Task: estimate the DFT (r2SCAN) result for Mg2RhBi in P4/mmm.
Answer: spectral reflectance R(λ) at 450 nm 60 %, spectral reflectance R(λ) at 550 nm 64 %, spectral reflectance R(λ) at 633 nm 71 % and spectral reflectance R(λ) at 650 nm 73 %

Q: What does DFT (r2SCAN) give for Ir2 Ti3 W1 in P4/mmm?
A: The interband imaginary permittivity ε″ at 3 eV is 18 and the interband imaginary permittivity ε″ at 5 eV is 15.